Compound  Symmetry  Case  Functional  Electronic DOS in a window of about ±0.2 eV centered on the Fermi energy [states/eV per atom]
Pt4Ag  C2/m  (100) surface, 12.2 Å film  DFT (PBEsol)  1.574